Calculated properties

r2SCAN predicts that SrCu$_{2}$Ga (space group R-3m) has a density of 5.70 g/cm³, an energy above competing phases of -19 meV/atom, a cohesive energy of 3.38 eV/atom and a states at Fermi level of 0.45 per eV per atom.

r2SCAN gives In$_{7}$GeIrO$_{7}$ (space group R3m) a density of 7.49 g/cm³, an energy above competing phases of 42 meV/atom and a cohesive energy of 4.37 eV/atom.

r2SCAN predicts that LiSbTe2 (space group R-3m) has a density of 5.56 g/cm³, an energy above competing phases of 26 meV/atom and a cohesive energy of 2.67 eV/atom.

r2SCAN predicts that rock-salt ScSb (space group Fm-3m) has a density of 5.44 g/cm³, an energy above competing phases of -228 meV/atom, a cohesive energy of 4.41 eV/atom and a states at Fermi level of 0.14 per eV per atom. Measurements on it find a cohesive energy of 774 kJ/mol (heats of formation).

r2SCAN gives SnTeF$_{6}$ (space group Fdd2) a density of 4.69 g/cm³ and a cohesive energy of 3.63 eV/atom.

r2SCAN predicts that TeS7 (space group Cm) has a density of 2.32 g/cm³, an energy above competing phases of 28 meV/atom and a cohesive energy of 2.84 eV/atom.

r2SCAN gives Na$_{3}$Hg$_{6}$Sn$_{4}$F$_{23}$ (space group P1) a density of 5.87 g/cm³, an energy above competing phases of 33 meV/atom and a cohesive energy of 3.42 eV/atom.

r2SCAN predicts that ScNbN2 (space group R-3m) has a density of 6.35 g/cm³, a cohesive energy of 6.80 eV/atom and a states at Fermi level of 0.014 per eV per atom.

PBE gives Th$_{2}$AsN$_{2}$ (space group I4/mmm) a density of 8.83 g/cm³, an energy above competing phases of -49 meV/atom, a cohesive energy of 6.70 eV/atom and a states at Fermi level of 0.37 per eV per atom.

r2SCAN gives EuGdAlO4 (space group I4mm) a density of 7.98 g/cm³, an energy above competing phases of 5 meV/atom, a cohesive energy of 6.44 eV/atom and a states at Fermi level of 0.07 per eV per atom.

PBEsol predicts that AcBiTe (space group I4/mmm) has a density of 9.17 g/cm³ and a states at Fermi level of 0.18 per eV per atom.

r2SCAN gives BaGa$_{6}$ (space group P4/mmm) a density of 5.93 g/cm³, an energy above competing phases of 77 meV/atom, a cohesive energy of 3.01 eV/atom and a states at Fermi level of 0.36 per eV per atom.

r2SCAN+rVV10 predicts that AlSeBr (space group Pnma) has a density of 3.74 g/cm³, an energy above competing phases of -26 meV/atom and a cohesive energy of 3.77 eV/atom. Measurements on AlSeBr (monoclinic, P21/m) find a density of 2.98 g/cm³.

r2SCAN+rVV10 gives LaHgI$_{3}$Br$_{2}$ (space group Pm) a density of 5.27 g/cm³, an energy above competing phases of 40 meV/atom and a cohesive energy of 3.07 eV/atom.

r2SCAN predicts that Ti$_{6}$C$_{3}$O$_{4}$ (space group R-3m) has a density of 4.70 g/cm³, a cohesive energy of 6.84 eV/atom and a states at Fermi level of 0.43 per eV per atom.

r2SCAN predicts that rhombohedral zinc indium sulfide has a density of 4.33 g/cm³, an energy above competing phases of 69 meV/atom and a cohesive energy of 3.34 eV/atom. When it is measured, the density is 4.38 g/cm³ ((III)a layered polytype).

r2SCAN predicts that Na2LiAuSe2 (space group Ibam) has a density of 4.80 g/cm³, an energy above competing phases of 20 meV/atom and a cohesive energy of 3.07 eV/atom.

PBEsol predicts that Ti$_{3}$Te (space group Pm-3m) has a density of 6.61 g/cm³ and a states at Fermi level of 1.30 per eV per atom.

LDA predicts that Ca2TlN (space group R-3m, no. 166) has a density of 5.80 g/cm³ and a states at Fermi level of 0.28 per eV per atom.

r2SCAN gives MgAl (space group Pm-3m) a density of 2.26 g/cm³, an energy above competing phases of 92 meV/atom, a cohesive energy of 2.58 eV/atom and a states at Fermi level of 0.34 per eV per atom.

r2SCAN gives Ta2CAs (space group P63/mmc) a density of 13.12 g/cm³, an energy above competing phases of -1 meV/atom, a cohesive energy of 7.27 eV/atom and a states at Fermi level of 0.29 per eV per atom.

r2SCAN predicts that K$_{3}$Cd$_{16}$ (space group P4/nnc) has a density of 6.55 g/cm³, an energy above competing phases of -33 meV/atom, a cohesive energy of 1.16 eV/atom and a states at Fermi level of 0.36 per eV per atom.

r2SCAN+rVV10 predicts that LaPaO$_{4}$ (space group R-3m) has a density of 8.55 g/cm³, an energy above competing phases of -152 meV/atom and a cohesive energy of 7.75 eV/atom.

r2SCAN predicts that potassium tetraiodozincate (space group P2$_{1}$) has a density of 3.68 g/cm³, an energy above competing phases of -12 meV/atom and a cohesive energy of 2.46 eV/atom.